Ca₄CoHf₅O₂₈TaTi₅ (P1) / hybrid DFT (HSE06) / computed least direct gap: 4.33 eV / computed band gap with spin-orbit coupling: 4.28 eV
In₂MoO₉Zn₃ (Cmcm) / hybrid DFT (HSE06) / computed band gap: 3.03 eV
Ta4C3S2 (R3m) / DFT (r2SCAN) / density: 10.92 g/cm³ / energy above competing phases: 27 meV/atom / cohesive energy: 7.61 eV/atom / states at Fermi level: 0.25 per eV per atom
AsHg₂P₃ (P2₁) / r2SCAN+rVV10 / density: 6.65 g/cm³ / energy above competing phases: 26 meV/atom / cohesive energy: 2.50 eV/atom